formula  case  theory  max. displacement in the slab as the SiCl₃ group gets clear [Å]
Si(100)-(2×1):H surface (initially one H per dimer atom) with HCl added at a coverage of 3.4 nm⁻²  recoil ejection of SiCl3 from the surface, COM kick to SiCl₃ along the outward normal, E_recoil = 4.373 eV, 1 Si-Si bond to slab, group's Si at depth 1.19 Å from topmost atom, A_cell = 1.18 nm², T = 0 K, one run  r²SCAN molecular dynamics  0.71